DFT results

Q: What does LAK ΔSCF on r2SCAN geometries give for a Zn atom (neighbours O at 1.86, 2.02, 2.16 and 2.18 Å; nearest metal Zn at 2.87 Å; 2.42 Å from the defect) at an O vacancy (charge +2; the missing O was bonded to 1 Ga and 2 Zn; nearest metals Zn at 1.9 Å, Ga at 2.4 Å, Zn at 2.4 Å, Ga at 2.7 Å and Zn at 2.8 Å) in amorphous gallium zinc oxide with an atomic Ga:Zn ratio of 1:1 (remark: not checked against measurements; a learned potential made the glass; without the cell's charged background, about 0.2 eV higher per unit of positive charge)?
A: The Zn 2p chemical shift in binding energy, referenced to the average of all Zn sites in the defect-free film is 0.76 eV.

Task: estimate the r2SCAN ΔSCF result for a Zn atom (with a share of the trapped electrons; neighbours O at 2.00, 2.18 and 2.30 Å; nearest metal Zn at 2.44 Å; 2.8 Å from the defect) at an O vacancy holding one H (charge -1; as H on metal; the missing O was bonded to 1 Ga and 3 Zn; nearest metals Ga at 1.8 Å, Zn at 2.1 Å, Zn at 2.2 Å, Zn at 2.8 Å and Zn at 3.2 Å) in amorphous Ga-Zn oxide (Ga:Zn = 1:2) (remark: not checked against measurements; a learned potential made the glass; metals trap two of the electrons, and in HSE06 such forms are almost never as stable as charge +1; without the cell's charged background, about 0.2 eV higher per unit of positive charge).
Answer: Zn 2p chemical shift in binding energy, referenced to the average of all Zn sites in the defect-free film 0.33 eV

Task: estimate the HSE06 ΔSCF on r2SCAN geometries result for a Zn atom (neighbours O at 1.93, 1.94 and 1.95 Å; H at 1.68 Å; nearest metal Ga at 2.82 Å; 1.68 Å from the defect) at an O vacancy with one H 2.1 Å away (charge -1; as H on metal; the missing O was bonded to 1 Ga and 2 Zn; the metals nearest to the vacant site are Ga at 1.4 Å, Zn at 1.7 Å, Zn at 1.7 Å, Zn at 2.9 Å and Ga at 3.2 Å) in amorphous gallium zinc oxide with an atomic Ga:Zn ratio of 1:5 (remark: not checked against measurements; a learned potential made the glass; metals trap two of the electrons, and in HSE06 such forms are almost never as stable as charge +1; without the cell's charged background, about 0.2 eV higher per unit of positive charge).
Answer: Zn 2p chemical shift in binding energy, referenced to the average of all Zn sites in the defect-free film -0.29 eV

Task: estimate the HSE06 ΔSCF on r2SCAN geometries result for a Zn atom (neighbours O at 1.99, 2.06, 2.08, 2.10 and 2.27 Å; nearest metal In at 2.82 Å) in amorphous In-Zn oxide (In:Zn = 2:1) (defect-free, quenched sample 4) (remark: not checked against measurements; a learned potential made the glass).
Answer: Zn 2p chemical shift in binding energy, referenced to the average of all Zn sites in the defect-free film -0.11 eV

Q: What does r2SCAN ΔSCF give for a Zn atom (neighbours O at 1.87, 1.94, 2.09 and 2.10 Å; nearest metal Zn at 2.85 Å; 2.52 Å from the defect) at interstitial H (charge +1; as a hydroxyl; nearest metals Ga at 2.3 Å, Zn at 2.4 Å, Zn at 2.5 Å, Zn at 2.5 Å and Ga at 2.9 Å) in amorphous InGaZnO4 of low density (5.53 g/cm³) (remark: not checked against measurements; a learned potential made the glass; without the cell's charged background, about 0.2 eV higher per unit of positive charge)?
A: The Zn 2p chemical shift in binding energy, referenced to the average of all Zn sites in the defect-free film is 0.42 eV.

Task: estimate the LAK ΔSCF on r2SCAN geometries result for a Zn atom (with a share of the trapped electrons; neighbours O at 1.94 and 1.98 Å; nearest metal Ga at 2.43 Å; 1.22 Å from the defect) at an O vacancy with one H 3.9 Å away (charge -1; as H on metal; the missing O was bonded to 2 Ga and 1 Zn; the metals nearest to the vacant site are Zn at 1.2 Å, Ga at 1.8 Å, Ga at 2.2 Å, Zn at 3.1 Å and Zn at 3.6 Å) in amorphous In-Ga-Zn-O (In:Ga:Zn = 1:3:2) (remark: not checked against measurements; a learned potential made the glass; metals trap two of the electrons, and in HSE06 such forms are almost never as stable as charge +1; includes a lasting rearrangement of the glass; without the cell's charged background, about 0.2 eV higher per unit of positive charge).
Answer: Zn 2p chemical shift in binding energy, referenced to the average of all Zn sites in the defect-free film 0.27 eV

Task: estimate the HSE06 ΔSCF on r2SCAN geometries result for a Zn atom (neighbours O at 1.99, 2.01 and 2.03 Å; H at 1.66 Å; nearest metal Zn at 2.77 Å; 1.66 Å from the defect) at an O vacancy with one H 4.1 Å away (charge -1; as H on metal; the missing O was bonded to 2 In and 2 Zn; the metals nearest to the vacant site are Zn at 1.6 Å, In at 1.8 Å, In at 2.5 Å, In at 3.1 Å and Zn at 3.3 Å) in amorphous In-Zn oxide (In:Zn = 1:1) (remark: not checked against measurements; a learned potential made the glass; metals trap two of the electrons, and in HSE06 such forms are almost never as stable as charge +1; without the cell's charged background, about 0.2 eV higher per unit of positive charge).
Answer: Zn 2p chemical shift in binding energy, referenced to the average of all Zn sites in the defect-free film 0.35 eV

Q: What does HSE06 ΔSCF on r2SCAN geometries give for the metal atom (of those within 4 Å) whose 1s level changes most at an O vacancy (charge +2) in amorphous indium zinc oxide with an atomic In:Zn ratio of 1:5 (remark: not checked against measurements; a learned potential made the glass; without the cell's charged background, about 0.2 eV higher per unit of positive charge; some sites aren't minima in HSE06; some sites include a lasting rearrangement of the glass)?
A: The average Zn 2p binding energy shift for 24 sites occupied by Zn, with respect to the Zn average in the defect-free film is 0.68 eV, the Zn 2p binding energy minus its mean value in the defect-free film (minimum over 24 Zn sites) is -0.07 eV, the Zn 2p chemical shift with respect to the average Zn 2p binding energy in the defect-free film, highest of 24 sites where that atom is zinc is 1.21 eV, the Zn 2p core-level shift (CLS) averaged over the 16 sites with 3 O as bonded neighbours and referenced to the mean Zn binding energy in the defect-free film is 0.86 eV and the Zn 2p core-level shift (CLS) averaged over the 8 sites with 4 O as bonded neighbours and referenced to the mean Zn binding energy in the defect-free film is 0.32 eV.

Task: estimate the LAK ΔSCF on r2SCAN geometries result for the metal atom (of those within 4 Å) whose 1s level changes most at an O vacancy (charge +2) in amorphous In-Ga-Zn-O (In:Ga:Zn = 2:1:3) (remark: not checked against measurements; a learned potential made the glass; without the cell's charged background, about 0.2 eV higher per unit of positive charge; some sites include a lasting rearrangement of the glass).
Answer: Zn 2p binding energy minus its mean value in the defect-free film (minimum over 17 Zn sites) -0.58 eV, Zn 2p chemical shift with respect to the average Zn 2p binding energy in the defect-free film, highest of 17 sites where that atom is zinc 1.16 eV, Zn 2p core-level shift (CLS) averaged over the 5 sites with 3 O as bonded neighbours and referenced to the mean Zn binding energy in the defect-free film 0.73 eV and Zn 2p core-level shift (CLS) averaged over the 11 sites with 4 O as bonded neighbours and referenced to the mean Zn binding energy in the defect-free film 0.26 eV

Q: What does HSE06 ΔSCF on r2SCAN geometries give for a Zn atom (with a share of the trapped electrons; neighbours O at 1.89, 2.04 and 2.14 Å; nearest metal Zn at 2.39 Å; 3.36 Å from the defect) at interstitial H (charge -1; as a hydroxyl; nearest metals Zn at 2.2 Å, Zn at 2.4 Å, Ga at 2.4 Å, Zn at 2.7 Å and Zn at 2.8 Å) in amorphous In-Ga-Zn oxide (In:Ga:Zn = 1:3:6) (remark: not checked against measurements; a learned potential made the glass; metals trap two of the electrons, and in HSE06 such forms are almost never as stable as charge +1; includes a lasting rearrangement of the glass; without the cell's charged background, about 0.2 eV higher per unit of positive charge)?
A: The Zn 2p chemical shift in binding energy, referenced to the average of all Zn sites in the defect-free film is -0.12 eV.

Q: What does r2SCAN ΔSCF give for a Zn atom (neighbours O at 2.00, 2.02 and 2.03 Å; H at 1.64 Å; nearest metal Zn at 2.86 Å; 1.64 Å from the defect) at interstitial H (charge -1; as H on metal; nearest metals Zn at 1.6 Å, Zn at 1.8 Å, Zn at 2.7 Å, Zn at 3.0 Å and Ga at 3.1 Å) in amorphous In-Ga-Zn-O (In:Ga:Zn = 1:1:4) (remark: not checked against measurements; a learned potential made the glass; usually not the lowest form at this charge; without the cell's charged background, about 0.2 eV higher per unit of positive charge)?
A: The Zn 2p chemical shift in binding energy, referenced to the average of all Zn sites in the defect-free film is -0.06 eV.

Q: What does r2SCAN ΔSCF give for a Zn atom (neighbours O at 1.97, 1.98 and 2.12 Å; H at 1.63 Å; nearest metal Zn at 2.93 Å; 1.63 Å from the defect) at interstitial H (charge -1; as H on metal; nearest metals Zn at 1.6 Å, Zn at 1.7 Å, Zn at 2.8 Å, Zn at 3.1 Å and Zn at 3.2 Å) in amorphous indium zinc oxide with an atomic In:Zn ratio of 1:3 (remark: not checked against measurements; a learned potential made the glass; usually not the lowest form at this charge; includes a lasting rearrangement of the glass; without the cell's charged background, about 0.2 eV higher per unit of positive charge)?
A: The Zn 2p chemical shift in binding energy, referenced to the average of all Zn sites in the defect-free film is 0.34 eV.

Task: estimate the LAK ΔSCF on r2SCAN geometries result for a metal with a share of the trapped electrons at an O vacancy (charge 0) in amorphous In-Ga-Zn-O (In:Ga:Zn = 3:2:1) (remark: not checked against measurements; a learned potential made the glass).
Answer: average Zn 2p binding energy shift for 5 sites occupied by Zn, with respect to the Zn average in the defect-free film 0.10 eV, Zn 2p binding energy minus its mean value in the defect-free film (minimum over 5 Zn sites) -0.23 eV, Zn 2p chemical shift with respect to the average Zn 2p binding energy in the defect-free film, highest of 5 sites where that atom is zinc 0.41 eV and dispersion (1 s.d.) of zinc 2p core-level shifts among the 5 such sites occupied by zinc 0.26 eV

Q: What does HSE06 ΔSCF on r2SCAN geometries give for a Zn atom (neighbours O at 1.94, 2.01 and 2.10 Å; H at 1.58 Å; nearest metal Zn at 2.73 Å; 1.58 Å from the defect) at interstitial H (charge -1; as H on metal; nearest metals Zn at 1.6 Å, In at 2.6 Å, Zn at 2.7 Å, Ga at 3.1 Å and Zn at 3.1 Å) in amorphous In-Ga-Zn-O (In:Ga:Zn = 5:1:6) (remark: not checked against measurements; a learned potential made the glass; usually not the lowest form at this charge; includes a lasting rearrangement of the glass; without the cell's charged background, about 0.2 eV higher per unit of positive charge)?
A: The Zn 2p chemical shift in binding energy, referenced to the average of all Zn sites in the defect-free film is 0.15 eV.

Q: What does LAK ΔSCF on r2SCAN geometries give for a Zn atom (neighbours O at 1.99, 2.00 and 2.00 Å; H at 1.74 Å; nearest metal Zn at 2.91 Å; 1.74 Å from the defect) at an O vacancy holding one H (charge +1; as H on metal; the missing O was bonded to 2 In and 2 Zn; nearest metals Zn at 1.9 Å, In at 2.1 Å, In at 2.2 Å, Zn at 2.7 Å and Zn at 3.4 Å) in amorphous indium zinc oxide with an atomic In:Zn ratio of 1:2 (remark: not checked against measurements; a learned potential made the glass; includes a lasting rearrangement of the glass; without the cell's charged background, about 0.2 eV higher per unit of positive charge)?
A: The Zn 2p chemical shift in binding energy, referenced to the average of all Zn sites in the defect-free film is 0.18 eV.